the tin molybdenum tungsten oxide Sn2MoWO8 in Pmm2 (superlattice, 2/2 stacking) was studied in r2SCAN, where its mean bond length at the W site for 6-fold coordination equals 1.994 Å.